LiNbTe2 (space group P63/mmc) by r²SCAN+rVV10 -> ΔH_f -0.78 eV/atom
AcInI (space group P-3m1) by vdW-DF-cx -> ΔH_f -0.99 eV/atom
LiCu2VSe4 (space group P-42m) by r²SCAN+rVV10 -> ΔH_f -0.72 eV/atom
ordered Ta0.8Nb0.2C (space group I4/m) by DFT (r2SCAN) -> ΔH_f -0.68 eV/atom